Computed values

gas-phase abstraction Ru(cymene)(chd) + H → Ru(cyclo[C(CH(CH2)(CH3))CHCHC(CH3)CHCH])(chd) + H2, chd: 1,3-cyclohexadiene, cymene: p-cymene by transition-state theory with Eckart tunneling on r²SCAN-D4//ωB97X-D3(BJ) (remark: not checked against measurements) -> log₁₀ of the rate coefficient in cm³ molecule⁻¹ s⁻¹ at 100 °C in the high-pressure limit -12.3, log₁₀ of the rate coefficient in cm³ molecule⁻¹ s⁻¹ at 200 °C in the high-pressure limit -12.0, log₁₀ of the rate coefficient in cm³ molecule⁻¹ s⁻¹ at 300 °C in the high-pressure limit -11.8, log₁₀ of the rate coefficient in cm³ molecule⁻¹ s⁻¹ at 400 °C in the high-pressure limit -11.6